Simulation summary

InGaZnO<sub>4</sub> (amorphous, low density, 4.75 g/cm³), O atom (of a hydroxyl; neighbours Ga at 1.97 Å (which has 4 O), In at 2.24 Å (5 O), Zn at 2.31 Å (5 O); H at 0.966 Å; 0.97 Å from the defect) at interstitial H (charge +1; as a hydroxyl; nearest metals Ga at 2.4 Å, In at 2.6 Å, Zn at 2.8 Å, Ga at 3.2 Å and Zn at 3.3 Å) / LAK with a full core hole on r2SCAN geometries (remark: such values missed their lab check; a learned potential made the glass) / shift in the O K-edge absorption threshold with respect to the same atom without the defect: 0.97 eV / defect-induced shift of the same atom's O K-edge absorption centroid: 0.49 eV